Simulation summary

[the learned potential PET-MAD (on structures that it relaxed and DFT didn't)] tetragonal VNa3O4 (#114), ion: Na, by: vacancy: activation energy for Na vacancy hopping (machine-learned force field) = 0.15 eV, activation energy for sodium migration in all three dimensions by the vacancy mechanism, from a machine-learned interatomic potential = 0.15 eV
[the learned potential PET-MAD (on structures that it relaxed and DFT didn't)] tetragonal VNa3S4 (#114), ion: Na, by: vacancy: activation energy for Na vacancy hopping (machine-learned force field) = 0.06 eV, activation energy for sodium migration in all three dimensions by the vacancy mechanism, from a machine-learned interatomic potential = 0.30 eV